otherwise H-covered Si(001)-2×1 with rebonded SB steps, reaction Si2Cl6(g) → Si2Cl5* + Cl* (dissociative adsorption) at two neighbouring rebonded atoms at a step's foot (bare Si and bare Si), 4.73 nm² cell by r2SCAN+rVV10 (remark: the saddle covers only part of the step) => ZPE correction to the activation barrier, relative to the adsorbed state -0.01 eV, ZPE(TS) − ZPE(separated reactants) 0.00 eV
α-cristobalite SiO2(101) terminated by 4.9 non-geminal single silanol groups per nm², reaction O-H* + Ir(EtCp)(cod) → O-Ir(cod)* + EtCpH (first ligand exchange; cod = 1,5-cyclooctadiene), 1.63 nm² surface cell by r2SCAN+rVV10 (remark: the saddle may be that of another motion) => ZPE correction to the activation barrier, relative to the adsorbed state -0.05 eV, ZPE(TS) − ZPE(separated reactants) -0.04 eV